{"compound": "unsupported (010) nanosheet comprising 2 cationic layers of m-ZrO2 (P21/c)", "system": "no adsorbates", "method": "r2SCAN+rVV10", "remark": "not checked against measurements; it may have no barrier to the lower form; only metastable", "cation interlayer distance d_1,2, counted from the higher-vacuum-level face [Å]": 2.593}
{"compound": "free-standing (101) slab of tetragonal (P42/nmc) HfO2 with 5 cation layers", "system": "indices based on a 3.6 × 3.6 × 5.2 Å unit cell, F substituted for 2 O per 45 Å² on each face, 2 F per O removed", "method": "r2SCAN+rVV10", "remark": "not checked against measurements; it may have no barrier to the lower form; only metastable", "mean interplanar spacing of cation planes 1 and 2 over both film surfaces, indexed from each surface inwards [Å]": 3.023, "mean interplanar spacing of cation planes 2 and 3 over both film surfaces, indexed from each surface inwards [Å]": 2.977}
{"compound": "freestanding Hf0.5Zr0.5O2 membrane with (101) faces and 8 cation layers, derived from the polar oIII polymorph (Pca2_1)", "system": "polar axis c, Hf and Zr in alternate planes, at -1.5% biaxial strain, with 1 × (OH⁻ added on the positive face and H⁺ added on the negative face) per 36 Å² cell", "method": "r2SCAN+rVV10", "remark": "not checked against measurements", "cation-plane spacing d(1–2), numbered inwards from the face at the positive end of the polarisation [Å]": 1.682, "cation-plane spacing d(2–3), numbered inwards from the face at the positive end of the polarisation [Å]": 1.841, "cation-plane spacing d(3–4), numbered inwards from the face at the positive end of the polarisation [Å]": 1.842, "cation-plane spacing d(4–5), numbered inwards from the face at the positive end of the polarisation [Å]": 1.847, "cation-plane spacing d(5–6), numbered inwards from the face at the positive end of the polarisation [Å]": 1.811, "cation-plane spacing d(6–7), numbered inwards from the face at the positive end of the polarisation [Å]": 1.922}